Computed values

compound & space group & functional & conduction-band effective mass [m_e] \\
\hline
SnZn$_{5}$Te$_{6}$ & P3m1 & LDA & 0.69 \\